formula  symmetry  theory  G-modulus [GPa]  Young's modulus of elasticity [GPa]
Pb31KSe32  Pm-3m  r2SCAN+rVV10  27  70
Sn3Zr5B  P63/mcm  r²SCAN  82  199
Cu2GeTeS2  Cmc21  r²SCAN  33  85
MoCaN2  P63/mmc  r²SCAN  162  395